At the hybrid DFT (HSE06) level, a neutral Nb vacancy defect (v_{Nb}) in cubic Nb-Fe compound NbFe2 [Fd-3m] (supercell of 24 atoms) shows a density of states within about 0.4 eV of the Fermi energy of 0.494 states/eV per atom, a spin polarization near the Fermi level of 27.06 %, a total spin moment m_s of the cell of 34.34 μB and a largest local spin magnetic moment μ_spin of 3.054 μB.
According to DFT-PBEsol, a (001) slab of tetragonal aluminum molybdenum oxide (Al2MoO6) [P42/mnm] (8.6-Å-thick slab) has a CBM depth below vacuum of 3.73 eV.
At the PBEsol+DMFT level, monoclinic Fe2TeSeS2 [Pm] shows a largest long-lived d-shell local moment in the paramagnetic state of 0.196 μB, an instantaneous d-shell moment (maximum over sites) of 1.621 μB and a quasiparticle mass enhancement of 1.237.
At the DFT-PBEsol level, a Mo-on-Fe substitution (Mo_{Fe}) (next to 3 Fe, 3 Ga and 6 Mn) in monoclinic Mn-Fe-Ga compound Mn5Fe5Ga2 [C2/m] (20% Mo substitution) (remark: doubtful) shows a cell length a of 10.85 Å, a b of 3.579 Å, a cell length c of 7.962 Å, a mean dopant-site bond length (CN = 12) of 2.600 Å and a ΔV/V (per-atom volumes) of 3.574 %.